First-principles data

When ilmenite-type MgSnO3 (space group R-3) is calculated with r2SCAN meta-GGA, the volumetric mass density is 5.63 g/cm³, the decomposition energy (negative if stable) is 9 meV atom⁻¹ and the atomization energy per atom is 4.99 eV atom⁻¹.
When Ca2MgTeO6 (space group P21/c) is calculated with r2SCAN+rVV10, the enthalpy of formation is -2.62 eV atom⁻¹.
When the (110) face of MgCdSi2P4 (space group I-4) is calculated with r2SCAN+rVV10, the depth of the conduction band minimum below the vacuum level in semilocal DFT is 4.04 eV and the ionization potential (semilocal DFT) is 5.70 eV.
When Cs2TaI6 (space group Fm-3m) is calculated with HSE06 hybrid DFT, the computed minimum direct band gap is 1.26 eV.
We ran r2SCAN meta-GGA on Sc2Co3Ge5 (space group Cmc21) and found that its computed energy gap is 0.00 eV.
When a neutral O vacancy in SrFeIrO6 (space group P312) is calculated with r2SCAN meta-GGA, the change in total supercell magnetisation on introducing a vacancy is 0.00 μB.
When the (10-10) face of PtAgBi2 (space group P-3m1) (sites: 1) is calculated with RPA, on RPBE's structures (remark: relaxed again to a volume 8% larger than its try's), the E_ads(O) from the RPA is 1.32 eV.
We ran r2SCAN meta-GGA on a neutral Sn vacancy in rhombohedral SnTe (Sn-rich) and found that its E_f is 0.22 eV.
When GeAs2Se4 (space group R-3m) is calculated with vdW-DF-cx, the average volume per atom is 22.2 A^3/atom.
We ran r2SCAN+rVV10 on CaZrV2O8 (space group C2/c) and found that its bulk elastic modulus is 131 GPa.
We ran r2SCAN+U on Cu15Mg8CoO32 (space group C2/m) and found that its enthalpy of formation is -1.25 eV atom⁻¹.
We ran r2SCAN meta-GGA on La3Au7Ge4 (space group C2/m) and found that its enthalpy of formation is -0.66 eV atom⁻¹.
We ran the RPA on formation and cohesion (on r2SCAN's orbitals) on YZnSn2 (space group P4/nmm) and found that its RPA cohesive energy is 3.54 eV atom⁻¹.
We ran r2SCAN meta-GGA on PrBi2O4Br (space group P4/mmm) and found that its enthalpy of formation is -2.09 eV atom⁻¹.
When Hf2CP (space group P63/mmc) is calculated with r2SCAN meta-GGA, the enthalpy of formation is -1.24 eV atom⁻¹.
When a neutral Se vacancy in AgMg2InSe4 (space group Cm) is calculated with r2SCAN meta-GGA, the change in total supercell magnetisation on introducing a vacancy is 0.00 μB.
When Cu in an interstitial position in Cd5ZnO6 (space group C2/m) is calculated with a hydrogen-like model (on r2SCAN's band mass) (remark: a hydrogen-like estimate), the HSE06 donor charge transition level below the conduction band minimum is 0.00 eV.
We ran r2SCAN meta-GGA on AuSbSO2F6 (space group P21/c) and found that its volumetric mass density is 4.50 g/cm³, its decomposition energy (negative if stable) is 122 meV atom⁻¹ and its atomization energy per atom is 3.55 eV atom⁻¹.
When NaTi4Te8 (space group R-3m) is calculated with r2SCAN+rVV10 (remark: the magnetic order is undecided), the magnetic moment is 0.09 μB/atom.
When CdAlAsSe (space group R3m) is calculated with a search for surface states (r2SCAN), the computed extension of empty surface states into the gap from the conduction band edge is 0.00 eV, the computed energy by which filled surface states extend into the bandgap is 0.00 eV and the computed total in-gap energy width of surface states is 0.00 eV.
We ran r2SCAN+rVV10 on the (0001) face of AlGeTe3 (space group P-31m) and found that its depth of the conduction band minimum below the vacuum level in semilocal DFT is 4.27 eV and its ionization potential (semilocal DFT) is 5.33 eV.
We ran r2SCAN+U on double perovskite La2MnTiO6 and found that its enthalpy of formation is -3.39 eV atom⁻¹.
We ran r2SCAN meta-GGA on TiMoB2 (space group Amm2) and found that its average volume per atom is 10.2 A^3/atom.
We ran r2SCAN+rVV10 on As4Se4 (space group P21/c) and found that its bulk elastic modulus is 14 GPa.
When a dilute As impurity in ζ-Fe2N-type W2C is calculated with r2SCAN meta-GGA, the As solution enthalpy is 3.75 eV, the E_sol(As) at the solubility limit is 3.91 eV and the As impurity relaxation volume Ω_rel is 3.8 Å³.
We ran r2SCAN+rVV10 on Sr2Mg17 (space group R-3m) and found that its enthalpy of formation is -0.05 eV atom⁻¹.
We ran HSE06 hybrid DFT on enargite-type Cu3PS4 and found that its computed minimum direct band gap is 2.37 eV.
When Ba2V3O9 (space group P21) is calculated with r2SCAN+U+rVV10, the shear modulus G is 32 GPa and the Young's modulus is 81 GPa.
When interstitial H in Cu2Nb8O21 (space group C2/m) is calculated with the study of a defect in DD-RSH-CAM (with r2SCAN's lattice and size correction), the donor level below the CBM (DD-RSH-CAM) is 0.66 eV, the DD-RSH-CAM energy separation between the deepest defect level and the nearer of the VBM and CBM is 0.66 eV and the E_f(H_i⁺) at the VBM (DD-RSH-CAM, relative to H2 gas) is -1.39 eV.
When α-HC(NH2)2SnI3 (space group Amm2) is calculated with r2SCAN+rVV10, the enthalpy of formation is -0.37 eV atom⁻¹.
We ran DFT (PBEsol) on YbAlB4 (space group Pbam) and found that its magnetic moment is 0.00 μB/atom.
We ran r2SCAN meta-GGA on Hf2Ag (space group I4/mmm) and found that its average volume per atom is 20.4 A^3/atom.